Computed values

Task: estimate the r2SCAN+DMFT at 600 K with U = 3.8 eV and J = 0 eV result for Gd2Mo2O7 in Fd-3m (u: 3.8, j: 0.0, double counting: following, bands: r2scan, kelvin: 600).
Answer: magnetic ions' share of the states at the poorer edge of the gap by DMFT, taken as 0 if there is no gap or a wide band sets it 0.00 %

Task: estimate the r2SCAN+U result for rhombohedral bismuth ferrite in R3c, no. 161.
Answer: energy of formation -1.53 eV per atom

Task: estimate the r2SCAN result for FeO6PdSr2 in R-3, no. 148.
Answer: shear modulus 40 GPa and Young's modulus 110 GPa

Q: What does AFQMC on cohesion (with the RPA's size correction) give for AlSbTeZn in Pmm2, no. 25?
A: The cohesive energy by AFQMC is 2.93 eV per atom and the share of the cohesive energy that comes from correlation is 47.8 %.